Calculated properties

crystal & case & theory & remark & result \\
\hline
Ir(111): cyclo[CH$_2$CH$_2$CH$_2$CH$_2$CH$_2$CH$_2$CH$_2$CH]* → cyclo[CH$_2$CH$_2$CH$_2$CH$_2$CH$_2$CH$_2$CHCH]* + H* & - & harmonic transition-state theory on RPBE//rev-vdW-DF2 & - & log10 of the forward rate constant in s⁻¹ at 200 °C 10.1; log10 of the forward rate constant in s⁻¹ at 300 °C 10.7; log10 of the forward rate constant in s⁻¹ at 400 °C 11.1; log10 of the reverse rate coefficient in s⁻¹ per surface site at 300 °C, for unit coverages of the reacting species 6.2 \\
Ru(acac)(CO)* dissociation on Ru(10$\bar{1}$5) (forming Ru(CO)* + acac*) & acac: acetylacetonate & harmonic transition-state theory on optB88-vdW//rev-vdW-DF2 & the same calculation in rev-vdW-DF2 missed its lab check on barriers; the barrier may be too low, as DFT didn't follow the whole path & log10 of the forward rate constant in s⁻¹ at 200 °C 7.4; log10 of the forward rate constant in s⁻¹ at 300 °C 8.3; log10 of the forward rate constant in s⁻¹ at 400 °C 8.9; log10 of the reverse rate coefficient in s⁻¹ per surface site at 300 °C, for unit coverages of the reacting species 7.2 \\
AlF_ads → Al_ads + F_ads on the (321) surface of molybdenum & - & harmonic transition-state theory on RPBE//rev-vdW-DF2 & - & log10 of the forward rate constant in s⁻¹ at 200 °C 5.7; log10 of the forward rate constant in s⁻¹ at 300 °C 6.8; log10 of the forward rate constant in s⁻¹ at 400 °C 7.6; log10 of the reverse rate coefficient in s⁻¹ per surface site at 300 °C, for unit coverages of the reacting species 6.9; base-10 logarithm of the reactive sticking coefficient at 300 °C 0.0 \\
the reaction CH3CCH2* → CH3CCH* + H* on Si-terminated C54-TiSi2(111) & - & harmonic transition-state theory on optB88-vdW//rev-vdW-DF2 & the same calculation in rev-vdW-DF2 missed its lab check on barriers & log10 of the forward rate constant in s⁻¹ at 200 °C 7.5; log10 of the forward rate constant in s⁻¹ at 300 °C 8.5; log10 of the forward rate constant in s⁻¹ at 400 °C 9.2; log10 of the reverse rate coefficient in s⁻¹ per surface site at 300 °C, for unit coverages of the reacting species 6.7 \\
reaction Rh(Cp)* → Rh(cyclo[CCHCHCHCH])* + H* on Rh(211) & - & harmonic transition-state theory on r2SCAN+rVV10//rev-vdW-DF2 & the same calculation in rev-vdW-DF2 missed its lab check on barriers; the slab's lower magnetic state isn't used & log10 of the forward rate constant in s⁻¹ at 200 °C 3.8; log10 of the forward rate constant in s⁻¹ at 300 °C 5.5; log10 of the forward rate constant in s⁻¹ at 400 °C 6.7; log10 of the reverse rate coefficient in s⁻¹ per surface site at 300 °C, for unit coverages of the reacting species 5.1 \\
HBr(ads) + O(ads) → OH(ads) + Br(ads) on Si-terminated Mo$_5$Si$_3$(110) & - & harmonic transition-state theory on optB88-vdW//rev-vdW-DF2 & the same calculation in rev-vdW-DF2 missed its lab check on barriers & log10 of the forward rate constant in s⁻¹ at 200 °C, per site at unit coverages 11.5; log10 of the forward rate constant in s⁻¹ at 300 °C, per site at unit coverages 11.6; log10 of the forward rate constant in s⁻¹ at 400 °C, per site at unit coverages 11.7; log10 of the reverse rate coefficient in s⁻¹ per surface site at 300 °C, for unit coverages of the reacting species 2.4 \\
bond cleavage in CH$_2$CCH$_2$* yielding CH$_2$CCH* and H* on the Mo/N-terminated (001) facet of β-phase Mo$_2$N & - & harmonic transition-state theory on optB88-vdW//rev-vdW-DF2 & the same calculation in rev-vdW-DF2 missed its lab check on barriers & log10 of the forward rate constant in s⁻¹ at 200 °C 8.6; log10 of the forward rate constant in s⁻¹ at 300 °C 9.4; log10 of the forward rate constant in s⁻¹ at 400 °C 10.0; log10 of the reverse rate coefficient in s⁻¹ per surface site at 300 °C, for unit coverages of the reacting species 8.2; base-10 logarithm of the reactive sticking coefficient at 300 °C 0.0 \\
reaction H2* + I* → HI* + H* on Si-terminated hexagonal MoSi2(10-11) & - & harmonic transition-state theory on optB88-vdW//rev-vdW-DF2 & the same calculation in rev-vdW-DF2 missed its lab check on barriers; the surface itself rearranges; DFT didn't follow the whole path & log10 of the forward rate constant in s⁻¹ at 200 °C, per site at unit coverages -2.6; log10 of the forward rate constant in s⁻¹ at 300 °C, per site at unit coverages -0.4; log10 of the forward rate constant in s⁻¹ at 400 °C, per site at unit coverages 1.1 \\